| formula | symmetry | case | theory | remark | result |
|---|---|---|---|---|---|
| BaSn | Cmcm | r2SCAN structure, axes c < a < b | HSE06 + Boltzmann transport with a constant mean free path | the same calculation in r2SCAN missed its lab check; the mean Hall coefficient's sign depends on the scattering that is assumed; so anisotropic that a polycrystal's value can lie far from the mean | ordinary low-field Hall coefficient R$_{H}$ for B ∥ a at 295 K (negative for electrons) -60.0 ×10⁻¹⁰ m³/C; low-field Hall coefficient R$_{0}$ for H ∥ b at T = 295 K 39.7 ×10⁻¹⁰ m³/C; ordinary Hall coefficient R$_{0}$ in the low-field limit (T = 295 K, H ∥ c, negative for electrons) -58.0 ×10⁻¹⁰ m³/C; 295 K ordinary Hall coeff. (low field, avg. over directions, − for electrons, + for holes) -26.1 ×10⁻¹⁰ m³/C |
| LaNi$_{4}$B | P6/mmm, hexagonal | r2SCAN-relaxed structure | LAK + Boltzmann transport with a constant mean free path | the same calculation in r2SCAN missed its lab check; so anisotropic that a polycrystal's value can lie far from the mean | ordinary low-field Hall coefficient R$_{H}$ for B ∥ a at 295 K (negative for electrons) 2.03 ×10⁻¹⁰ m³/C; ordinary Hall coefficient R$_{0}$ in the low-field limit (T = 295 K, H ∥ c, negative for electrons) 5.15 ×10⁻¹⁰ m³/C; 295 K ordinary Hall coeff. (low field, avg. over directions, − for electrons, + for holes) 3.07 ×10⁻¹⁰ m³/C |
| YZn$_{5}$ | P6/mmm, hexagonal | r2SCAN-relaxed structure | HSE06 + Boltzmann transport with a constant relaxation time | the same calculation in r2SCAN missed its lab check on Hall coefficients for a constant mean free path | ordinary low-field Hall coefficient R$_{H}$ for B ∥ a at 295 K (negative for electrons) 2.04 ×10⁻¹⁰ m³/C; ordinary Hall coefficient R$_{0}$ in the low-field limit (T = 295 K, H ∥ c, negative for electrons) 3.36 ×10⁻¹⁰ m³/C; 295 K ordinary Hall coeff. (low field, avg. over directions, − for electrons, + for holes) 2.48 ×10⁻¹⁰ m³/C |
| Nb$_{5}$Ge$_{3}$ | I4/mcm, tetragonal | r2SCAN-relaxed structure | r2SCAN+SOC + Boltzmann transport with a constant relaxation time | the same calculation in r2SCAN missed its lab check on Hall coefficients for a constant mean free path | ordinary low-field Hall coefficient R$_{H}$ for B ∥ a at 295 K (negative for electrons) -13.6 ×10⁻¹⁰ m³/C; ordinary Hall coefficient R$_{0}$ in the low-field limit (T = 295 K, H ∥ c, negative for electrons) -4.06 ×10⁻¹⁰ m³/C; 295 K ordinary Hall coeff. (low field, avg. over directions, − for electrons, + for holes) -10.4 ×10⁻¹⁰ m³/C |
| LuAuIn | P$\bar{6}$2m, hexagonal | r2SCAN-relaxed structure | PBEsol + Boltzmann transport with a constant mean free path | the same calculation in r2SCAN missed its lab check; so anisotropic that a polycrystal's value can lie far from the mean | ordinary low-field Hall coefficient R$_{H}$ for B ∥ a at 295 K (negative for electrons) 2.67 ×10⁻¹⁰ m³/C; ordinary Hall coefficient R$_{0}$ in the low-field limit (T = 295 K, H ∥ c, negative for electrons) 47.7 ×10⁻¹⁰ m³/C; 295 K ordinary Hall coeff. (low field, avg. over directions, − for electrons, + for holes) 17.7 ×10⁻¹⁰ m³/C |
| Laves phase Mg$_{2}$Cu$_{3}$Si | - | r2SCAN-relaxed structure | r2SCAN + Boltzmann transport with a constant mean free path | this method missed its lab check; so anisotropic that a polycrystal's value can lie far from the mean | ordinary low-field Hall coefficient R$_{H}$ for B ∥ a at 295 K (negative for electrons) 1.40 ×10⁻¹⁰ m³/C; ordinary Hall coefficient R$_{0}$ in the low-field limit (T = 295 K, H ∥ c, negative for electrons) 1.37 ×10⁻¹⁰ m³/C; 295 K ordinary Hall coeff. (low field, avg. over directions, − for electrons, + for holes) 1.39 ×10⁻¹⁰ m³/C |
| Nb$_{3}$Al$_{2}$C | P4$_{1}$32, cubic | r2SCAN-relaxed structure | PBEsol + Boltzmann transport with a constant relaxation time | the same calculation in r2SCAN missed its lab check on Hall coefficients for a constant mean free path | ordinary R$_{H}$ (295 K, B → 0) -10.7 ×10⁻¹⁰ m³/C |
| YNiSi | Pnma, orthorhombic | relaxed using the r2SCAN functional, b the shortest axis and c the longest | r2SCAN+SOC + Boltzmann transport with a constant relaxation time | the same calculation in r2SCAN missed its lab check on Hall coefficients for a constant mean free path; so anisotropic that a polycrystal's value can lie far from the mean | ordinary low-field Hall coefficient R$_{H}$ for B ∥ a at 295 K (negative for electrons) 5.58 ×10⁻¹⁰ m³/C; low-field Hall coefficient R$_{0}$ for H ∥ b at T = 295 K -0.934 ×10⁻¹⁰ m³/C; ordinary Hall coefficient R$_{0}$ in the low-field limit (T = 295 K, H ∥ c, negative for electrons) 3.19 ×10⁻¹⁰ m³/C; 295 K ordinary Hall coeff. (low field, avg. over directions, − for electrons, + for holes) 2.61 ×10⁻¹⁰ m³/C |
| Zr2Cd | I4/mmm | r2SCAN structure | LAK + Boltzmann transport with a constant mean free path | the same calculation in r2SCAN missed its lab check; a component's sign depends on the scattering that is assumed | ordinary low-field Hall coefficient R$_{H}$ for B ∥ a at 295 K (negative for electrons) 5.89 ×10⁻¹⁰ m³/C; ordinary Hall coefficient R$_{0}$ in the low-field limit (T = 295 K, H ∥ c, negative for electrons) -2.06 ×10⁻¹⁰ m³/C; 295 K ordinary Hall coeff. (low field, avg. over directions, − for electrons, + for holes) 3.24 ×10⁻¹⁰ m³/C |
| SrCd$_{2}$Ge$_{2}$ | I4/mmm, tetragonal | r2SCAN-relaxed structure | LAK + Boltzmann transport with a constant relaxation time | the same calculation in r2SCAN missed its lab check on Hall coefficients for a constant mean free path; the mean Hall coefficient's sign depends on the scattering that is assumed | ordinary low-field Hall coefficient R$_{H}$ for B ∥ a at 295 K (negative for electrons) 8.61 ×10⁻¹⁰ m³/C; ordinary Hall coefficient R$_{0}$ in the low-field limit (T = 295 K, H ∥ c, negative for electrons) 4.80 ×10⁻¹⁰ m³/C; 295 K ordinary Hall coeff. (low field, avg. over directions, − for electrons, + for holes) 7.34 ×10⁻¹⁰ m³/C |
| SrMgPt | Pnma, orthorhombic | relaxed using the r2SCAN functional, b the shortest axis and c the longest | HSE06 + Boltzmann transport with a constant mean free path | the same calculation in r2SCAN missed its lab check; the mean Hall coefficient's sign depends on the scattering that is assumed | ordinary low-field Hall coefficient R$_{H}$ for B ∥ a at 295 K (negative for electrons) -2.24 ×10⁻¹⁰ m³/C; low-field Hall coefficient R$_{0}$ for H ∥ b at T = 295 K 1.29 ×10⁻¹⁰ m³/C; ordinary Hall coefficient R$_{0}$ in the low-field limit (T = 295 K, H ∥ c, negative for electrons) -3.13 ×10⁻¹⁰ m³/C; 295 K ordinary Hall coeff. (low field, avg. over directions, − for electrons, + for holes) -1.36 ×10⁻¹⁰ m³/C |
| Ca$_{2}$Pd$_{2}$In | C2/c, monoclinic | structure optimized with r2SCAN, axes chosen so that a > c > b | HSE06 + Boltzmann transport with a constant relaxation time | the same calculation in r2SCAN missed its lab check on Hall coefficients for a constant mean free path; the mean Hall coefficient's sign depends on the scattering that is assumed | 295 K ordinary Hall coeff. (low field, avg. over directions, − for electrons, + for holes) -3.63 ×10⁻¹⁰ m³/C |
| LaPd$_{2}$Si$_{2}$ | I4/mmm, tetragonal | r2SCAN-relaxed structure | r2SCAN+SOC + Boltzmann transport with a constant relaxation time | the same calculation in r2SCAN missed its lab check on Hall coefficients for a constant mean free path | ordinary low-field Hall coefficient R$_{H}$ for B ∥ a at 295 K (negative for electrons) 1.58 ×10⁻¹⁰ m³/C; ordinary Hall coefficient R$_{0}$ in the low-field limit (T = 295 K, H ∥ c, negative for electrons) -2.23 ×10⁻¹⁰ m³/C; 295 K ordinary Hall coeff. (low field, avg. over directions, − for electrons, + for holes) 0.313 ×10⁻¹⁰ m³/C |
| C49 hafnium disilicide | - | after r2SCAN structural relaxation, unit cell with c < a < b | HSE06 + Boltzmann transport with a constant relaxation time | the same calculation in r2SCAN missed its lab check on Hall coefficients for a constant mean free path; so anisotropic that a polycrystal's value can lie far from the mean | ordinary low-field Hall coefficient R$_{H}$ for B ∥ a at 295 K (negative for electrons) -16.9 ×10⁻¹⁰ m³/C; low-field Hall coefficient R$_{0}$ for H ∥ b at T = 295 K -1.86 ×10⁻¹⁰ m³/C; ordinary Hall coefficient R$_{0}$ in the low-field limit (T = 295 K, H ∥ c, negative for electrons) -20.1 ×10⁻¹⁰ m³/C; 295 K ordinary Hall coeff. (low field, avg. over directions, − for electrons, + for holes) -13.0 ×10⁻¹⁰ m³/C |
| TiPtSi | Pnma, orthorhombic | relaxed using the r2SCAN functional, b the shortest axis and c the longest | PBEsol + Boltzmann transport with a constant mean free path | the same calculation in r2SCAN missed its lab check; a component's sign depends on the scattering that is assumed | ordinary low-field Hall coefficient R$_{H}$ for B ∥ a at 295 K (negative for electrons) 6.19 ×10⁻¹⁰ m³/C; low-field Hall coefficient R$_{0}$ for H ∥ b at T = 295 K 73.8 ×10⁻¹⁰ m³/C; ordinary Hall coefficient R$_{0}$ in the low-field limit (T = 295 K, H ∥ c, negative for electrons) 40.8 ×10⁻¹⁰ m³/C; 295 K ordinary Hall coeff. (low field, avg. over directions, − for electrons, + for holes) 40.2 ×10⁻¹⁰ m³/C |
| Zr5Pb3Si | P63/mcm | r2SCAN structure | LAK + Boltzmann transport with a constant relaxation time | the same calculation in r2SCAN missed its lab check on Hall coefficients for a constant mean free path; the mean Hall coefficient's sign depends on the scattering that is assumed | ordinary low-field Hall coefficient R$_{H}$ for B ∥ a at 295 K (negative for electrons) -1.34 ×10⁻¹⁰ m³/C; ordinary Hall coefficient R$_{0}$ in the low-field limit (T = 295 K, H ∥ c, negative for electrons) 0.677 ×10⁻¹⁰ m³/C; 295 K ordinary Hall coeff. (low field, avg. over directions, − for electrons, + for holes) -0.671 ×10⁻¹⁰ m³/C |
| Pt2In3 | P-3m1 | r2SCAN structure | PBEsol + Boltzmann transport with a constant relaxation time | the same calculation in r2SCAN missed its lab check on Hall coefficients for a constant mean free path | ordinary low-field Hall coefficient R$_{H}$ for B ∥ a at 295 K (negative for electrons) 5.24 ×10⁻¹⁰ m³/C; ordinary Hall coefficient R$_{0}$ in the low-field limit (T = 295 K, H ∥ c, negative for electrons) 5.29 ×10⁻¹⁰ m³/C; 295 K ordinary Hall coeff. (low field, avg. over directions, − for electrons, + for holes) 5.25 ×10⁻¹⁰ m³/C |
| Pt$_{2}$Al$_{3}$ | P$\bar{3}$m1, trigonal | r2SCAN-relaxed structure | r2SCAN + Boltzmann transport with a constant mean free path | this method missed its lab check | ordinary low-field Hall coefficient R$_{H}$ for B ∥ a at 295 K (negative for electrons) 4.14 ×10⁻¹⁰ m³/C; ordinary Hall coefficient R$_{0}$ in the low-field limit (T = 295 K, H ∥ c, negative for electrons) 4.82 ×10⁻¹⁰ m³/C; 295 K ordinary Hall coeff. (low field, avg. over directions, − for electrons, + for holes) 4.36 ×10⁻¹⁰ m³/C |
| Ca$_{2}$Ag$_{7}$ | Cmcm, orthorhombic | relaxed using the r2SCAN functional, b the shortest axis and c the longest | PBEsol + Boltzmann transport with a constant relaxation time | the same calculation in r2SCAN missed its lab check on Hall coefficients for a constant mean free path | ordinary low-field Hall coefficient R$_{H}$ for B ∥ a at 295 K (negative for electrons) 3.35 ×10⁻¹⁰ m³/C; low-field Hall coefficient R$_{0}$ for H ∥ b at T = 295 K 1.28 ×10⁻¹⁰ m³/C; ordinary Hall coefficient R$_{0}$ in the low-field limit (T = 295 K, H ∥ c, negative for electrons) 4.57 ×10⁻¹⁰ m³/C; 295 K ordinary Hall coeff. (low field, avg. over directions, − for electrons, + for holes) 3.07 ×10⁻¹⁰ m³/C |
| cubic Laves phase Al$_{2}$Y | - | r2SCAN-relaxed structure | LAK + Boltzmann transport with a constant relaxation time | the same calculation in r2SCAN missed its lab check on Hall coefficients for a constant mean free path | ordinary R$_{H}$ (295 K, B → 0) 2.68 ×10⁻¹⁰ m³/C |
| BaCuN | C2/c, monoclinic | structure optimized with r2SCAN, axes chosen so that a > c > b | r2SCAN + Boltzmann transport with a constant relaxation time | this method missed its lab check on Hall coefficients for a constant mean free path; its Fermi surface is small, so slight doping could change this greatly; it has a gap, or nearly one, in some functional, so may be no metal; so anisotropic that a polycrystal's value can lie far from the mean | 295 K ordinary Hall coeff. (low field, avg. over directions, − for electrons, + for holes) -2020 ×10⁻¹⁰ m³/C |
| yttrium hexaboride | Pm$\bar{3}$m, cubic | r2SCAN-relaxed structure | HSE06 + Boltzmann transport with a constant mean free path | the same calculation in r2SCAN missed its lab check | ordinary R$_{H}$ (295 K, B → 0) -1.60 ×10⁻¹⁰ m³/C |
| LuNi2B2C | I4/mmm | r2SCAN structure | r2SCAN+SOC + Boltzmann transport with a constant relaxation time | the same calculation in r2SCAN missed its lab check on Hall coefficients for a constant mean free path | ordinary low-field Hall coefficient R$_{H}$ for B ∥ a at 295 K (negative for electrons) -1.49 ×10⁻¹⁰ m³/C; ordinary Hall coefficient R$_{0}$ in the low-field limit (T = 295 K, H ∥ c, negative for electrons) -1.68 ×10⁻¹⁰ m³/C; 295 K ordinary Hall coeff. (low field, avg. over directions, − for electrons, + for holes) -1.55 ×10⁻¹⁰ m³/C |
| BaAg2Sn2 | I4/mmm | r2SCAN structure | r2SCAN + Boltzmann transport with a constant mean free path | this method missed its lab check; the bands' parts of the mean Hall coefficient nearly cancel, so unequal scattering could change even its sign | ordinary low-field Hall coefficient R$_{H}$ for B ∥ a at 295 K (negative for electrons) 0.914 ×10⁻¹⁰ m³/C; ordinary Hall coefficient R$_{0}$ in the low-field limit (T = 295 K, H ∥ c, negative for electrons) -0.519 ×10⁻¹⁰ m³/C; 295 K ordinary Hall coeff. (low field, avg. over directions, − for electrons, + for holes) 0.436 ×10⁻¹⁰ m³/C |